crystal  space group  system  method  remark  formation energy [eV/atom]  measured
Ni4AgCuSn2  R-3m, #166  -  r2SCAN  doubtful: it includes the strain energy of another functional's geometry  -0.06  -
KFeSe2  C2/c, #15  -  r2SCAN  doubtful: it includes the strain energy of another functional's geometry  -0.91  -
BaAl2TiO6  I-42m, #121  -  RPBE  -  -2.48  -
Pb5C4Ge  R3m, #160  -  LDA  doubtful: it includes the strain energy of another functional's geometry  1.35  -
Sr3MgCoO6  R-3c  spins ferromagnetic  PBEsol  -  -2.44  -
TaWSe4  -  nanosheet  r2SCAN  doubtful: it includes the strain energy of another functional's geometry  -0.73  -
MoIr  Pm-3m, #221  -  PET-OMAD-S (machine-learned potential)  -  0.33  -
MgZnO2  R-3m, #166  -  PBEsol  -  -2.11  -
Li2NbBiO6  R-3, #148  -  AM05  -  -1.82  -
HgPSe3  C2/m, #12  -  SevenNet-l3i5 (machine-learned potential)  doubtful: it includes the strain energy of another functional's geometry  -0.10  -
LiPSe2  Cc, #9  -  WC  -  -0.56  -
Al2SiO5  Cmcm, #63  -  LDA  doubtful: it includes the strain energy of another functional's geometry  -3.21  Al2SiO5 (phase not stated): formation enthalpy -619.5 kcal/mol (298 K)
In8Te2Se3S3  P3m1, #156  -  optB88-vdW  doubtful: it includes the strain energy of another functional's geometry  -0.52  -
LaB4  P4/mbm, #127  -  r2SCAN  -  -0.63  -
YAlO3  I4/mcm, #140  -  PBEsol+D3(BJ)-ATM  -  -3.46  YAlO3 (perovskite, Pnma): formation enthalpy -1813.4 kJ/mol, or -3.7589 eV/atom (298 K)
Ta4AlC3 MAX phase  -  -  PET-OMat-S (machine-learned potential)  -  -0.63  -
CoAl  P-6m2  -  PET-OMat-S (machine-learned potential)  -  -0.33  CoAl (cubic, Pm-3m): formation enthalpy -110.5 kJ/mol, or -0.5726 eV/atom (298 K)
CdAg2Sn  Fm-3m, #225  -  PET-MAD-S 1.6 (machine-learned potential)  -  0.08  -
RuPtNi2Ge4  Pm  -  r2SCAN  doubtful: it includes the strain energy of another functional's geometry  -0.32  -
Cd3In2GeO8  Cm, #8  -  revPBE+D3(BJ)  doubtful: it includes the strain energy of another functional's geometry  -1.29  -
Al3V3N8  R3, #146  -  PBE  doubtful: it includes the strain energy of another functional's geometry  -1.03  -
IrCo2RuSi4  Pm, #6  -  PBE  doubtful: it includes the strain energy of another functional's geometry  -0.50  -
Si5C4Sn  R3m, #160  -  LDA  doubtful: it includes the strain energy of another functional's geometry  0.12  -
Ba3Ti2SnO9  Cmm2  -  SevenNet-l3i5 (machine-learned potential)  -  -2.79  -
Ta3Si3C5  Cm  -  PET-OMat-S (machine-learned potential)  -  0.15  -
IrPtCuAl3  P4mm, #99  -  PBEsol  -  -0.68  -
Ba2ZrTaO6  P4/mmm  -  SevenNet-0 (machine-learned potential)  -  -3.08  -
AuZr2  I4/mmm  -  PBE  -  -0.43  -
Tm2Ni12As7  P-6, #174  -  PBE  -  -0.52  -
In6PAs5  P3m1, #156  -  PBE  -  -0.24  -
AlGaNAs  P1  -  r2SCAN  -  -0.42  -
ErHf2Zr  Pmm2  -  SevenNet-0 (machine-learned potential)  -  0.09  -